Computed values

With WC, we obtain for Ti6Si2C (P-62m, hexagonal) (remark: doubtful: it includes the strain energy of another functional's geometry) an energy of mixing ΔE_mix (reference states: Ti2Si and Ti2C, both in space group P-62m) of -73.95 meV/atom.